Computed values

formula & symmetry & system & method & cell volume per atom [Å3/atom] \\
\hline
Ir₄YCa & F-43m, no. 216 & +1% biaxial strain in the (001) plane & PET-OMat-S (machine-learned potential) & 18.3 \\